Simulation summary

According to rev-vdW-DF2, Si/Ti-terminated TiSi(210) with one Ti atom 0.8 Å below the surface replaced by N (axes b < c < a, N relaxes off the site) has a height of N above the clean surface's top atoms of -1.91 Å, a displacement of N from the lattice site of 1.76 Å, a distance from N to the nearest Si of 1.83 Å, a distance from N to the nearest Ti of 1.96 Å, a Bader charge of N of -1.68 e and a largest displacement of a host atom of 0.37 Å.
At the rev-vdW-DF2 level, the Mo(110) slab with a single N-for-Mo substitution at 4.4 Å depth (N relaxes off the site) shows a height of N above the clean surface's top atoms of -5.31 Å, a displacement of N from the lattice site of 1.29 Å, a distance from N to the nearest Mo of 2.05 Å, a Bader charge of N of -1.30 e and a largest displacement of a host atom of 0.19 Å.
According to rev-vdW-DF2, subsurface N (interstitial) at stepped Ir(211) (1.4 N atoms/nm², most stable site 2.15 to 4.3 Å deep) has a height of N above the clean surface's top atoms of -2.99 Å, a distance from N to the nearest Ir of 1.91 Å and a Bader charge of N of -0.81 e.
At the rev-vdW-DF2 level, substitutional N at a top-layer Al site of the Al/Rh-terminated RhAl(110) surface (N relaxes off the site) (remark: metastable, as the impurity lies lower away from the site) shows a height of N above the clean surface's top atoms of 0.26 Å, a displacement of N from the lattice site of 1.43 Å, a distance from N to the nearest Al of 1.88 Å, a distance from N to the nearest Rh of 2.03 Å, a Bader charge of N of -1.19 e and a largest displacement of a host atom of 0.30 Å.
According to rev-vdW-DF2, substitutional N at the W site 3.1 Å below the Si-terminated (112) surface of tetragonal WSi<sub>2</sub> (N relaxes off the site) (remark: metastable, as a structure with a displaced host atom lies lower) has a height of N above the clean surface's top atoms of -2.08 Å, a displacement of N from the lattice site of 1.46 Å, a distance from N to the nearest Si of 1.77 Å, a Bader charge of N of -2.34 e and a largest displacement of a host atom of 0.53 Å.
According to rev-vdW-DF2, a single N_Al defect 5.7 Å beneath the Al-terminated NiAl(100) surface (N relaxes off the site) (remark: run without spin, though it may be magnetic) has a height of N above the clean surface's top atoms of -4.06 Å, a displacement of N from the lattice site of 2.30 Å, a distance from N to the nearest Ni of 1.87 Å, a distance from N to the nearest Al of 1.88 Å, a Bader charge of N of -1.98 e and a largest displacement of a host atom of 0.41 Å.
According to rev-vdW-DF2, the TS for N penetration into the Ni/Si-terminated NiSi(111) surface (axes b < a < c, the most weakly bound atom of an adsorbed layer of 5.2 N atoms/nm² (4 per cell), with the others left on the surface, between its most stable site on the surface and that up to 2.15 Å deep) (remark: the layer reconstructs the surface, and other reconstructions may be lower) has a height of N above the clean surface's top atoms of -0.70 Å, a distance from N to the nearest Si of 1.70 Å, a distance from N to the nearest Ni of 1.91 Å, a distance from N to the nearest other N of the layer of 2.80 Å and a Bader charge of N of -1.87 e.
At the rev-vdW-DF2 level, the transition state for diffusion of N into the Al-terminated θ-CuAl2(001) surface (the most weakly bound atom of an adsorbed layer of 5.5 N atoms/nm² (4 per cell), with the others left on the surface, between its most stable site on the surface and that up to 2.15 Å deep) (remark: the saddle leads to a state with a displaced host atom) shows a height of N above the clean surface's top atoms of -0.65 Å, a distance from N to the nearest Al of 1.88 Å, a distance from N to the nearest Cu of 1.99 Å, a distance from N to the nearest other N of the layer of 2.72 Å and a Bader charge of N of -2.11 e.